Computed values

PBEsol run on Sc6Sb5Se (space group C2/m, #12) finished: density of states within about 0.4 eV of the Fermi level = 0.290 states/eV per atom